Simulation summary

According to r2SCAN+rVV10, the etch step *Al + *NH2 + HCl(g) → *Al-Cl + NH3(g) (HCl turning NH2 into NH3) on slab of AlN(0001) with NH3 on one quarter of the topmost Al atoms and NH2 on all the others (simulation box with 1.00 nm² in-plane area) (remark: one edge is a state of the slab's back; other bonds change too; the polar slab has an unscreened field) has a highest occupied eigenvalue of the reacted slab, referenced to the vacuum level, with no gas-phase products present of -4.77 eV and a position of the slab's lowest empty electronic level after the step and loss of any gaseous product (vacuum level set to zero) of -2.98 eV.
According to harmonic transition-state theory on optB88-vdW//rev-vdW-DF2, the reaction Ti(N(CH3)2)2CpN* → Ti(N(CH3)2)2(Cp)* + N* on N/Ti-terminated TiN(100) (remark: the same calculation in rev-vdW-DF2 missed its lab check on barriers; a much lower path may exist; DFT didn't follow the whole path) has a log10 of the forward rate constant in s⁻¹ at 200 °C of -13.6, a log10 of the forward rate constant in s⁻¹ at 300 °C of -9.0, a log10 of the forward rate constant in s⁻¹ at 400 °C of -5.8 and a log10 of the reverse rate constant in s⁻¹ at 300 °C, per site at unit coverages of 5.3.
According to HISS + transition-state theory with r2SCAN prefactors, amorphous Ga2O3 with an O vacancy (number of atoms: 180, sample index: 7) (remark: a learned potential made the glass; not checked against measurements; corrected for the glass's own relaxation) has an activation energy of the defect diffusion coefficient, charge +2, 100–400 °C of 2.02 eV and a log10 of the frequency factor D_0 for diffusion in cm²/s, charge +2, 100–400 °C of -0.5.
At the rev-vdW-DF2 level, the SiH4/IrO2(110) adsorption system with a bare substrate (molecular adsorption, coverage 0.83 nm⁻²) (remark: the thin slab distorts; at best metastable, as a reacted form is lower in r2SCAN+rVV10) shows a shortest bond length between an H atom of the adsorbate and an Ir atom of the surface of 1.64 Å.
According to a collision-limit estimate on PBE0-D3(BJ), the gas-phase reaction [La(OiPr)3]2 → 2 La(OiPr)3 (remark: not checked against measurements) has an upper-limit estimate of log10(k_∞ / s⁻¹) at T = 200 °C of -2.3, an upper-limit estimate of log10(k_∞ / s⁻¹) at T = 300 °C of 2.0 and an upper-limit estimate of log10(k_∞ / s⁻¹) at T = 400 °C of 5.0.
According to r2SCAN-D4//ωB97X-D3(BJ), gas-phase PtO3 fragmenting into PtO2 and atomic oxygen (remark: not checked against measurements) has a dissociation energy at 0 K of 3.11 eV.
According to PBE0-D3(BJ)//ωB97X-D3(BJ), the gas-phase dissociative electron attachment e⁻ + TiCl3(OtBu) → TiCl2(OtBu) + Cl⁻ (remark: not checked against measurements) has a thermochemical threshold E_th(0 K) of 0.47 eV.
According to HSE06 on r2SCAN geometries, a Ga atom (neighbours O at 1.79, 1.84, 1.89 and 1.95 Å; H at 2.09 Å; nearest metal Ga at 2.90 Å; 2.09 Å from the defect) at interstitial H (charge 0; as H on metal; nearest metals Zn at 1.8 Å, Ga at 2.1 Å, Ga at 2.4 Å, Ga at 2.6 Å and Ga at 3.3 Å) in amorphous InGaZnO4 quenched at 3 K/ps (remark: a learned potential made the glass; the structure isn't a minimum in HSE06; this method's Ga and In couplings were 30 to 70% too small in two measured radicals; the isotropic part lacks core polarization; this form is never the stable one in HSE06) has a ⁶⁹Ga isotropic hyperfine coupling constant of -114 MHz, a smallest-magnitude principal value of the ⁶⁹Ga hyperfine tensor of -109 MHz, a ⁶⁹Ga HFC tensor principal value of intermediate magnitude of -116 MHz and a ⁶⁹Ga HFC tensor principal value of greatest magnitude of -117 MHz.
At the PBEsol level, rhombohedral germanium triphosphide [R-3m] (r2SCAN-relaxed structure) shows a G/A (ballistic) across (0001) of 0.410 ×10¹⁵ S/m², a G/A (ballistic) across (10-10) of 0.310 ×10¹⁵ S/m², a G/A (ballistic) across (11-20) of 0.317 ×10¹⁵ S/m² and a G/A (ballistic) across (10-11) of 0.333 ×10¹⁵ S/m².
At the a collision-limit estimate on ωB97M-V//PBE0-D3(BJ) level, the gas-phase reaction [BiF3]2 → 2 BiF3 (remark: not checked against measurements) shows an upper-limit estimate of log10(k_∞ / s⁻¹) at T = 200 °C of 8.6, an upper-limit estimate of log10(k_∞ / s⁻¹) at T = 300 °C of 10.2 and an upper-limit estimate of log10(k_∞ / s⁻¹) at T = 400 °C of 11.3.
According to transition-state theory on rev-vdW-DF2//r2SCAN+rVV10, H2O adsorbed on a full inhibitor layer of hexafluoroacetylacetone (enol) (bound by Hhfac + NH2* → C5HO2F6* + NH3; 1.7 per nm²) on amorphous Si3N4, surface groups: 4.3 NH2/nm² + 4.3 NH/nm² (in-plane cell area 1.16 nm², pressure of the gas 10 Pa) (remark: r2SCAN+rVV10 missed its lab check on layers' densities and losses; one patch of a glass that a learned potential made; the slab has a lower form) has a log10(equilibrium coverage) of the molecularly adsorbed species at 250 °C, as a fraction of sites and with reactions neglected of -8.6.
At the r2SCAN level, 1/3[-12-10](10-10) slip in hexagonal gallium mononitride [P63mc] (slip between atomic layers 1.86 Å apart, 3% tension along the plane normal, energies as enthalpies at fixed normal stress) (remark: not checked against measurements) shows an unstable stacking-fault energy, relaxed only along the normal of 2327 mJ/m², a fractional slip displacement at the energy maximum, relaxed only along the plane normal of 0.5 and a τ_max (relaxed only along the normal) of 24.27 GPa.
According to r2SCAN, Mo_Al–V_Al defect complex in monoclinic Al8Mo3 [C2/m] (β = 101°) (remark: not checked against measurements; a lower path may exist; uses lower magnetic states in which it wasn't relaxed) has an activation volume for migration along the a axis of 3.8 Å³, an attempt frequency for hops along the a axis (Vineyard theory) of 450 THz and a magnitude of the unstable-mode frequency at the saddle point along the a direction of 4.0 THz.
According to B2GP-PLYP-D3(BJ)//ωB97X-D3(BJ), the gas-phase dissociative electron attachment e⁻ + ZrCl3(StBu) → ZrCl2(StBu)⁻ (rearranged) + Cl (remark: not checked against measurements; a ground state's spin is unsure) has a thermochemical threshold E_th(0 K) of 3.77 eV.
At the r2SCAN level, Ga0.75Sc0.25N (wurtzite), Lu content 2.08% of cation sites (stress-free, Ga35Sc12LuN48 SQS supercell, one configuration, monodomain) (remark: the same calculation in r2SCAN+rVV10 missed its lab check) shows a d33 piezoelectric coefficient of 8.9 pm/V, a d31 piezoelectric coefficient of -3.6 pm/V, a d15 piezoelectric coefficient of -3.2 pm/V and a d33,f of a substrate-clamped film along the c axis of 5.69 pm/V.
At the r2SCAN with HSE06 band edges level, a Ba-on-Zr substitution (Ba_Zr) in tetragonal zirconium(IV) oxide (each chemical potential set to the energy per atom of the pure element) (remark: not checked against measurements) shows an E_form (E_F at midgap) of 5.82 eV and a lowest-formation-energy charge state at midgap of -2 e.